Q: What does DFT (LDA) give for Ag1 Al2 Na1 Se4 [I4̄, no. 82] (remark: doubtful: it includes the strain energy of another functional's geometry)?
A: The energy relative to the composition-weighted average of AgAlSe₂ and NaAlSe₂ in their I4̄2d forms is 17.45 meV per atom.